crystal & symmetry & theory & result \\
\hline
(N2H5)2(C6O4Cl2) & P2_1/c, #14 & HSE06 & computed direct gap E_g^dir 2.43 eV; computed band-gap energy (incl. SOC) 2.43 eV \\
Ag2HgTeBr2 & Cmc21 & r2SCAN+rVV10 & average atomic basin volume of silver from Bader analysis 22.2 Å3; average atomic basin volume of mercury from Bader analysis 26.0 Å3; average atomic basin volume of tellurium from Bader analysis 33.6 Å3; average atomic basin volume of bromine from Bader analysis 31.8 Å3 \\
SrFeOsO6 & P312, #149 & r2SCAN+U & average partial charge on strontium by Bader partitioning 1.71 e; average partial charge on iron by Bader partitioning 1.93 e; average partial charge on osmium by Bader partitioning 2.77 e; average partial charge on oxygen by Bader partitioning -1.07 e \\
NiAuIn4 & P4/mmm, #123 & r2SCAN & ε_2 at 0.5 eV excluding the intraband (Drude) term 57; ε_2 at 0.75 eV excluding the intraband (Drude) term 30; ε_2 at 1 eV excluding the intraband (Drude) term 19; ε_2 at 1.25 eV excluding the intraband (Drude) term 12; ε_2 at 1.5 eV excluding the intraband (Drude) term 11; ε_2 at 2 eV excluding the intraband (Drude) term 20 \\
Na2BaTa2O7 & I4/mmm, #139 & r2SCAN & 5p-projected electron count per Ba site in the occupied bands 5.9; centroid of the occupied Ba 5p PDOS (E_VBM = 0) -10.18 eV; 5d-projected electron count per Ta site in the occupied bands 2.4; centroid of the occupied Ta 5d PDOS (E_VBM = 0) -3.64 eV; 2p-projected electron count per O site in the occupied bands 5.0; centroid of the occupied O 2p PDOS (E_VBM = 0) -2.21 eV \\
Li2NpCl6 & P42/mnm & r2SCAN+U & hull distance 0.0 meV per atom; calculated density 3.52 g/cm^3 \\
NaNpF4 & I4_1/amd, #141 & HSE06 & computed E_gap 3.47 eV \\
Y3S2 & R-3m, #166 & r2SCAN & ε_2 at 0.5 eV excluding the intraband (Drude) term 39; ε_2 at 0.75 eV excluding the intraband (Drude) term 31; ε_2 at 1 eV excluding the intraband (Drude) term 32; ε_2 at 1.25 eV excluding the intraband (Drude) term 22; ε_2 at 1.5 eV excluding the intraband (Drude) term 15; ε_2 at 2 eV excluding the intraband (Drude) term 10 \\